crystal & system & theory & remark & solute binding energy relative to a substitutional site in bulk CuAl$_{2}$, negative if bound [eV] \\
\hline
S_Al at the (211) twin boundary in θ-CuAl$_{2}$ & replacing Al at the grain-boundary plane, solute density 1/0.74 nm⁻² & r2SCAN & not checked against measurements; the solute relaxes over 1 Å off that site & -0.04 \\